Task: estimate the G₀W₀@r2SCAN result for SbBr4 (#215).
Answer: quasiparticle band narrowing at the Fermi energy (G₀W₀ on top of r²SCAN) -1 %, occupied band width W_occ (G0W0 starting from r²SCAN) 1.19 eV and Z(EF) from r2SCAN-based G0W0 0.52

Task: estimate the G₀W₀@r2SCAN result for Zr4O7F (P-43m).
Answer: quasiparticle band narrowing at the Fermi energy (G₀W₀ on top of r²SCAN) 4 %, occupied band width W_occ (G0W0 starting from r²SCAN) 0.37 eV and Z(EF) from r2SCAN-based G0W0 0.50

Q: What does G₀W₀@r2SCAN give for Nb4BaK3O12 (#229)?
A: The quasiparticle band narrowing at the Fermi energy (G₀W₀ on top of r²SCAN) is 1 %, the occupied band width W_occ (G0W0 starting from r²SCAN) is 0.41 eV and the Z(EF) from r2SCAN-based G0W0 is 0.66.

Q: What does G₀W₀@r2SCAN give for SrNaGe2O6 (#225)?
A: The quasiparticle band narrowing at the Fermi energy (G₀W₀ on top of r²SCAN) is 8 %, the occupied band width W_occ (G0W0 starting from r²SCAN) is 11.98 eV and the Z(EF) from r2SCAN-based G0W0 is 0.47.

Task: estimate the G₀W₀@r2SCAN result for TaTiSr2O6 (#225).
Answer: quasiparticle band narrowing at the Fermi energy (G₀W₀ on top of r²SCAN) 5 %, occupied band width W_occ (G0W0 starting from r²SCAN) 0.60 eV and Z(EF) from r2SCAN-based G0W0 0.58

Q: What does G₀W₀@r2SCAN give for K3BaHf2W2O12 (P-4m2)?
A: The quasiparticle band narrowing at the Fermi energy (G₀W₀ on top of r²SCAN) is 6 %, the occupied band width W_occ (G0W0 starting from r²SCAN) is 0.31 eV and the Z(EF) from r2SCAN-based G0W0 is 0.59.